Computed values

When a short-circuited Mo(110)/wurtzite Al₀.₆₇Sc₀.₃₃N(0001)/Mo(110) capacitor (8 cation planes thick, ordered alloy with zigzag chains of the rarer cation, bcc Mo strained to fit the film, abrupt single-domain model, polarized from bottom to top, with one N moved from the film's outermost layer into the electrode at the top interface, one per 83 Å², neutral cell, planes counted from the interface that the polarization points away from) is calculated with r²SCAN+rVV10 (remark: not checked against measurements), the band shift ΔE in cation layer 7 (defective minus pristine, Fermi levels aligned) is -0.26 eV and the band shift ΔE in cation layer 8 (defective minus pristine, Fermi levels aligned) is -0.22 eV.

We ran r²SCAN+rVV10 on (La,Y):HfO₂, tetragonal P42/nmc, 3.12% La plus 3.12% Y cation-site substitution with compensating vacancies on 1.56% of O sites (no applied stress, one SQS realization with cell contents Hf₃₀LaYO₆₃) (remark: the tetragonal cell is distorted, and is tetragonal only on average) and found that its effective number of nearest neighbors of O is 3.4 and its average length of bonds to O is 2.141 Å.

We ran r²SCAN on near-interface Fe_In in an a-HfO₂/a-In₂O₃ stack (3.0 Å from interface 1 on the amorphous In₂O₃ side) (remark: one site in one model; a metastable level in HSE06; the glass itself may hold the carrier; includes a wider rearrangement of the stack; involves a charge at which the stack's own anions bond to each other) and found that its +2/+1 CTL referenced to the VBM of amorphous In₂O₃ is 0.52 eV.

When diffusion of oxygen-site chlorine via oxygen vacancies in α-quartz GeO₂ (P3₁21) (path: the lowest for long-range travel along one line, charge +3) is calculated with HSE06 (remark: the pair may not be bound; not checked against measurements), the diffusion energy barrier is 2.53 eV.

We ran PBEsol ΔSCF on r²SCAN+rVV10 geometries on a surface Cu atom (bonded to O, and to Cl of the adsorbate; 0.7 Å below the adsorbate-free surface's top heavy atom) beside reacted SiH2Cl2 (split into ClH2Si (on Cu and O) and Cl (on Cu)) on bare Cu₂O (111) substrate (adsorbate coverage of 0.81 per nm²) (remark: its lab check passed, but had no case like this; another termination may be more stable; the surface is metastable, as it has a lower form; includes a rearrangement of the slab; other products may be lower; less sure for a transition metal in a compound) and found that its binding energy offset of the copper 2p3/2 photoemission peak from the substrate's own peak is 0.32 eV.

When Mo substitution for Ni at the coincidence-lattice interface between NiAl(110) and O-terminated α-quartz SiO₂(0001) (A = 1.74 nm² per solute, coincidence lattice of 15:8 surface meshes, azimuthal rotation 30°, SiO₂ strained by 2.9% and 0.8%) is calculated with RPBE (remark: the same calculation in r2SCAN missed its lab check; an idealized interface, with no sites tried inside the SiO2; the partner has distorted; the conductor would break within itself first; the fracture surfaces are metastable; the bare oxygen-rich face may have a lower form), the Δ(2γ_int) per solute atom in the Rice-Wang model, solute on the NiAl fracture surface (negative = embrittling) is 0.35 eV.

When decohesion between adjacent (112̄0) planes in Re (P6₃/mmc) (fracture between adjacent planes of atoms initially 1.38 Å apart) is calculated with r²SCAN (remark: in r2SCAN the structure is unstable, or nearly so, even before it's strained), the rigid decohesion energy at an opening of 1.4 Å is 4.904 J/m^2, the rigid decohesion energy at an opening of 1.9 Å is 6.069 J/m^2, the rigid decohesion energy at an opening of 2.6 Å is 7.024 J/m^2, the rigid decohesion energy at an opening of 3.6 Å is 7.572 J/m^2 and the unrelaxed cleavage energy at full separation is 7.764 J/m^2.

When SiCl₂SiCl₃(ads) → SiCl₃(ads) + SiCl₂(ads) on HfSi(210) (Si termination, cell axes b < c < a) is calculated with rev-vdW-DF2 (remark: the saddle is mainly another motion than the bond's breaking; further bonds break past the saddle), the Si–Si separation in the transition state of the bond undergoing scission is 3.17 Å, the modulus of the imaginary harmonic frequency of the transition structure on a rigid slab is 38 cm⁻¹, the Q_ads^TS (Bader, net) is -1.28 e and the zero-point energy correction to the forward activation energy is -0.05 eV.